{"formula": "rock-salt InN", "sg": "Fm-3m", "case": "+1.5% uniaxial strain parallel to [110]", "xc": "SevenNet-l3i5 (machine-learned potential)", "total energy per atom referenced to zero strain [meV per atom]": 1.937, "stress along the uniaxial loading direction (positive for tension) [GPa]": 3.137}
{"formula": "CGe2Si5", "sg": "I-42m", "case": "+2.25% shear strain between [110] and [001]", "xc": "LDA", "total energy per atom referenced to zero strain [meV per atom]": 2.579, "σ_shear [GPa]": 2.144}
{"formula": "ZnMgO2", "sg": "P-4m2", "case": "-2% (001) biaxial strain", "xc": "vdW-DF-C09", "total energy per atom referenced to zero strain [meV per atom]": 3.025, "direction-averaged in-plane stress σip (positive for tension) [GPa]": -1.977}
{"formula": "HgBe3S3Se", "sg": "R3m", "case": "+1% uniaxial strain along [11-20]", "xc": "PET-MAD-S 1.6+D3(BJ) (machine-learned potential)", "total energy per atom referenced to zero strain [meV per atom]": 0.523, "stress along the uniaxial loading direction (positive for tension) [GPa]": 0.972}
{"formula": "Sc4Se3SCl4", "sg": "Fmm2", "case": "-1% biaxial strain in the (001) plane", "xc": "LDA", "total energy per atom referenced to zero strain [meV per atom]": 2.120, "direction-averaged in-plane stress σip (positive for tension) [GPa]": -1.528}
{"formula": "Ca3Cu2Zn2P4", "sg": "P-3m1", "case": "-4.5% uniaxial strain along [0001]", "xc": "PET-MAD-S 1.6 (machine-learned potential)", "total energy per atom referenced to zero strain [meV per atom]": 11.75, "stress along the uniaxial loading direction (positive for tension) [GPa]": -4.475}
{"formula": "BiAuCa2", "sg": "Fm-3m", "case": "-0.75% (001) biaxial strain", "xc": "PET-OMat-S (machine-learned potential)", "total energy per atom referenced to zero strain [meV per atom]": 0.916, "direction-averaged in-plane stress σip (positive for tension) [GPa]": -0.700}
{"formula": "zinc-blende AlAs", "sg": "F-43m", "case": "+1% biaxial strain in the (111) plane, other dimensions held", "xc": "PBEsol", "total energy per atom referenced to zero strain [meV per atom]": 2.447, "direction-averaged in-plane stress σip (positive for tension) [GPa]": 1.712}
{"formula": "Fr5CuO2Te", "sg": "P4/mmm", "case": "-3% biaxial strain in the (110) plane", "xc": "PBEsol", "total energy per atom referenced to zero strain [meV per atom]": 7.517, "direction-averaged in-plane stress σip (positive for tension) [GPa]": -1.096}
{"formula": "IrTiGe", "sg": "P-6m2", "case": "+0.75% uniaxial strain parallel to [0001]", "xc": "PET-OMat-S (machine-learned potential)", "total energy per atom referenced to zero strain [meV per atom]": 0.760, "stress along the uniaxial loading direction (positive for tension) [GPa]": 2.029}
{"formula": "Mg2Ti3", "sg": "R-3m", "case": "(0001) in-plane biaxial strain of -2.4%, no out-of-plane cell relaxation", "xc": "MACE-MPA-0 (machine-learned potential)", "total energy per atom referenced to zero strain [meV per atom]": 10.90, "direction-averaged in-plane stress σip (positive for tension) [GPa]": -4.156}
{"formula": "Mg2STe", "sg": "R3m", "case": "+4.5% shear strain between [1-100] and [0001]", "xc": "LDA", "total energy per atom referenced to zero strain [meV per atom]": 1.914, "σ_shear [GPa]": 0.520}
{"formula": "BeSe", "sg": "P4/nmm", "case": "-1% uniaxial strain parallel to [100]", "xc": "GFN1-xTB (tight binding)", "total energy per atom referenced to zero strain [meV per atom]": 0.644, "stress along the uniaxial loading direction (positive for tension) [GPa]": -1.105}
{"formula": "BiAlZn2O6", "sg": "R3", "case": "-2% (11-20) biaxial strain", "xc": "PBEsol", "total energy per atom referenced to zero strain [meV per atom]": 7.259, "direction-averaged in-plane stress σip (positive for tension) [GPa]": -5.541}
{"formula": "Ruddlesden-Popper SnBa2O4", "sg": "I4/mmm", "case": "+3% uniaxial strain parallel to [100]", "xc": "MS1", "total energy per atom referenced to zero strain [meV per atom]": 6.146, "stress along the uniaxial loading direction (positive for tension) [GPa]": 4.259}
{"formula": "PbTl2HgBr4", "sg": "C2/m", "case": "(010) in-plane biaxial strain of -2.25%, no out-of-plane cell relaxation", "xc": "PBEsol", "total energy per atom referenced to zero strain [meV per atom]": 4.831, "direction-averaged in-plane stress σip (positive for tension) [GPa]": -1.130}